r2SCAN+D4 run on Cl1 Lu1 Se1 [Pmmn] finished: net magnetic moment μ = 0.0 μB/atom
r2SCAN+rVV10 run on K3 O1 Sb1 [P3m1] finished: mass per unit volume = 2.69 g/cc, energy relative to competing phases = 64 meV atom⁻¹, cohesive energy (E_coh) = 2.71 eV/atom
r2SCAN+rVV10 run on B3 S6 Sb1 [R3] finished: mass per unit volume = 3.26 g/cc, energy relative to competing phases = 87 meV atom⁻¹, cohesive energy (E_coh) = 4.35 eV/atom
r2SCAN meta-GGA run on Ca1 N2 Th1 [R-3m] finished: B0 = 129 GPa
r2SCAN+rVV10 run on Ir1 Si1 Sr2 [Amm2], (001)-oriented surface finished: surface energy per unit area = 0.6 J/m^2
r2SCAN+rVV10 run on Ba1 Ge3 [P6_3/mmc], (10-11)-oriented surface finished: work function φ = 3.6 eV
r2SCAN meta-GGA run on Hf4 N4 Ti1 [I4/m] (remark: the magnetic order is undecided) finished: largest local moment = 0.30 Bohr magnetons, μ_0M_s = 0.00 T, Fermi-level spin polarization magnitude = 0.00 %, FM stabilisation energy against the most favourable competing order = 0.0 meV per magnetic atom
r2SCAN+rVV10 run on Ac1 Cd1 Sb1 Se1 [Pmmn], (010)-oriented surface finished: surface energy per unit area = 0.7 J/m^2